First-principles data

Compound  Symmetry  System  Functional  Calculated Kane energy of the transition across the least direct gap [eV]
BiNaO3  Cmcm, #63  gap: HSE06, wavelength: 589, thickness: 500  r2SCAN  0.39